Within r2SCAN with spin–orbit coupling, monoclinic AlCa2O6Sb in P2_1/c is found to have an energy separation of the spin-split valence bands of 0.00 meV, a VB spin-splitting coefficient α of 0.00 eV Å, a spin-orbit-induced spin splitting in the conduction band of 0.00 meV and a conduction-band spin-splitting coefficient α of 0.00 eV Å.